- Sc2NO in #166, point defect Lu(Sc), 1 out of 26: r2SCAN meta-GGA cell length a 3.163 Å, c-axis length 15.58 Å, mean dopant-site bond length (CN = 6) 2.278 Å, volume change per atom 0.666 %